formula, symmetry, theory, result
antimony oxysulfide, "P4/nmm, No. 129", r2SCAN+D4, energy per unit area required to peel a layer from the bulk 27.8 meV Å⁻²; exfoliation energy excluding the vdW contribution 13.03 meV Å⁻²
AuAlS₂, "P6₃/mmc, No. 194", r2SCAN+rVV10, bulk modulus K 91 GPa
RbCdGeAs2, P-1, HSE06, calculated Eg^dir 1.44 eV
Th₅Ge₄Se(105), "Immm, No. 71", r2SCAN+rVV10, electron work function 3.51 eV